[DFT (r2SCAN)] Hf5NbRu6 (space group Immm): states at the Fermi level = 0.35 per eV per atom
[DFT (r2SCAN)] Ta5Mn24 (space group I-43m): states at the Fermi level = 0.73 per eV per atom
[DFT (r2SCAN)] InMnTiHf (space group P4mm, no. 99): states at the Fermi level = 0.55 per eV per atom
[DFT (r2SCAN)] Zn2Ni9Cr (space group P4/mmm, no. 123): states at the Fermi level = 0.70 per eV per atom
[r2SCAN+rVV10] SbAs2 (space group C2/m, no. 12): states at the Fermi level = 0.13 per eV per atom
[DFT (r2SCAN)] Pd12Cu6Se (space group R-3): states at the Fermi level = 0.83 per eV per atom
[DFT (r2SCAN)] NiCe2S4 (space group P21/m, no. 11): states at the Fermi level = 0.71 per eV per atom
[DFT (r2SCAN)] CaRh3Ge2 (space group P6/mmm): states at the Fermi level = 0.36 per eV per atom